Simulation summary

Pb$_4$La$_2$O$_7$ in P-1, triclinic was studied in an independent-particle absorption spectrum (r²SCAN, shifted to HSE06's gap), where its theoretical optical absorption edge minus bandgap equals 0.11 eV, its refractive-index anisotropy at 589 nm equals 0.104 and its real part of the complex refractive index at 589 nm equals 2.23.